Simulation summary

According to r²SCAN, La₂AuAl₆Si₄ (R3̄m) has a ⟨ε_2^inter⟩ (800–2500 nm) of 16.

According to r²SCAN, Rb₂H₂P₂O₆·2H₂O (P2₁/c) has a ΔE(VB1–VB2) of 0.00 eV.